According to PET-MAD-S 1.6 (machine-learned potential), the (010) surface of Y6CSe3S2 (C2/m) (11.6 Å film) has a γ_surf of 0.94 J/m².
According to r2SCAN meta-GGA, the (110) surface of TiNbSi4 (F222) (8.3 Å film) (remark: doubtful: it includes the strain energy of another functional's geometry) has a γ_surf of 2.47 J/m².
According to r2SCAN+SOC, the (010) facet of P1 Sb1 Sn1 Zn1 (Cc) (4.2 Å thin film) (remark: doubtful: it includes the strain energy of another functional's geometry) has a γ_surf of 0.51 J/m².
At the PET-MAD-S 1.6 (machine-learned potential) level, the (11-20) facet of ilmenite-type zinc metasilicate (R-3) (4.8 Å thin film) shows a γ_surf of 1.28 J/m².
At the MACE-MPA-0 (machine-learned potential) level, the (11-20) facet of In6 Mg1 Sn2 (P-3m1) (10.3 Å thin film) shows a γ_surf of 0.29 J/m².
At the HSE06 hybrid DFT level, the (100) facet of Br1 F2 K3 (Immm) (8.5 Å thin film) shows a γ_surf of 0.27 J/m².
At the HISS level, the (11-20) facet of ordered Sn0.25Ge0.75 (R-3) (10.3 Å thin film) (remark: doubtful: it includes the strain energy of another functional's geometry) shows a γ_surf of 0.76 J/m².
At the DFT (PBEsol) level, the (0001) facet of Cu1 Zn6 Zr2 (P-3m1) (11.0 Å thin film) shows a γ_surf of 1.40 J/m².
According to HSE03, the (100) facet of C1 Hf2 N2 Nb2 (Imm2) (8.8 Å thin film) (remark: doubtful: it includes the strain energy of another functional's geometry) has a γ_surf of 1.75 J/m².
According to r2SCAN meta-GGA, the (001) surface of LaNiCu2 (P-1) (6.0 Å film) has a γ_surf of 1.29 J/m².
According to PBEsol+SOC, the (11-20) facet of Cr1 Cs1 Te2 (R-3m) (4.1 Å thin film) (remark: doubtful: it includes the strain energy of another functional's geometry) has a γ_surf of 0.26 J/m².
According to EAM (force field), the (010) facet of Au5 Cu1 (Cmmm) (12.2 Å thin film) has a γ_surf of 1.24 J/m².